First-principles data

crystal; space group; theory; remark; result
InBi; P4/nmm; GGA-PBEsol; -; "mean density of states in a window of roughly ±0.2 eV centred on EF 0.291 states/eV per atom; mean magnitude of the group velocity on the Fermi surface 6.613 10⁵ m/s"
GdNdO2; R-3m; rMS-RPBEl; doubtful: it includes the strain energy of another functional's geometry; formation energy -2.66 eV atom⁻¹